First-principles data

r2SCAN meta-GGA gives the V$_{Pd}^{×}$ defect (4-fold site) in Pd$_3$PtSr$_2$Si$_4$ (C222) (calculated in a cell of 30 atoms) an electronic density of states near the Fermi level (within about 0.4 eV) of 0.444 states/eV per atom.
HSE06 hybrid DFT gives HfMn2P2 (I4/mmm) an electronic density of states near the Fermi level (within about 0.2 eV) of 0.439 states/eV per atom.
SevenNet-0 (machine-learned potential) predicts that Zn$_2$Sr (P6$_3$/mmc) has an enthalpy of formation of -0.20 eV per atom.
DFT-LDA predicts that the Ga$_{Si}$ defect (site 3 of 5) in Ge$_2$Si$_5$C$_5$ (P3m1) (1 out of 20) (remark: doubtful: it includes the strain energy of another functional's geometry) has an energy of substitution of -0.15 eV.
r2SCAN meta-GGA predicts that the Si$_{As}$ defect (site 5 of 5) in ordered InP$_{0.125}$As$_{0.875}$ (Pmm2) (1 out of 14) has a lattice parameter a of 4.269 Å, a unit-cell parameter b of 8.600 Å, a lattice constant c of 12.24 Å, an avg. dopant–NN distance (4 neighbors) of 2.582 Å and a relative change in volume per atom of -0.187 %.
DFT-LDA predicts that the V$_{Na}^{×}$ defect in ordered Rb$_{0.5}$Na$_{0.5}$MgP (P4mm) (24 atoms per supercell, pure elements as reference) (remark: doubtful: it includes the strain energy of another functional's geometry) has a formation energy E$_f$ of 1.72 eV.
AM05 predicts that an ordered Cd$_{0.2}$Hg$_{0.8}$Se$_{0.4}$Te$_{0.6}$(100) slab (I$\bar{4}$m2) (thickness t = 9.0 Å) has a surface energy per unit area of 0.21 J/m².
optB86b-vdW predicts that a (100) thin film of InPt$_4$ (approx. thickness: 9 Å, orientation: {310} (parent cubic basis)) has a work function of 5.21 eV.
r2SCAN+SOC predicts that the V$_{Bi}^{×}$ defect in BiBa$_2$ (I4/mmm) (Bi-rich limit, 30-atom supercell) (remark: doubtful: it includes the strain energy of another functional's geometry) has a formation energy E$_f$ of 3.72 eV.
TASK predicts that Pt substituting for Cu (site 2 of 5) in Cu5Al11 (P4mm) (20% Pt) has an electronic density of states near the Fermi level (within about 0.4 eV) of 0.316 states/eV per atom.
HSE06 hybrid DFT predicts that a two-dimensional structure of Sn$_3$S$_5$Se (remark: doubtful) has an E$_{vac}$ − E$_{CBM}$ of 4.90 eV.
EAM (force field) gives CuAg3Al3 (R3) an isotropic shear modulus μ (Hill approximation) of 36.16 GPa, a VRH Young's modulus of 98.55 GPa, an elastic tensor component C$_{11}$ of 176.6 GPa, an elastic tensor component C$_{12}$ of 96.84 GPa, an elastic tensor component C$_{13}$ of 87.20 GPa and an elastic tensor component C$_{33}$ of 182.4 GPa.